First-principles data

PtCo3SiGe3 [Pm] was studied in SevenNet-l3i5 (machine-learned potential) (remark: without LO-TO splitting), where its highest zone-center phonon equals 326 cm⁻¹.

NiAgCu [I4mm] (pressurized to 3 GPa) was studied in r2SCAN meta-GGA, where its density of states within about 0.2 eV of the Fermi level equals 0.578 states/eV per atom and its mean Fermi velocity equals 4.808 10⁵ m/s.

ordered Si₀.₅Ge₀.₅ [R3m] (biaxially strained by +2.4% in the (0001) plane) was studied in PET-MAD-S 1.6 (machine-learned potential), where its energy relative to the unstrained cell equals 13.01 meV/atom and its mean in-plane stress, positive in tension equals 3.925 GPa.

HfZr₃Ti₂N₆ [Cm] (biaxially strained by -0.5% in the (001) plane) was studied in RPBE, where its density of states within about 0.4 eV of the Fermi level equals 0.371 states/eV per atom.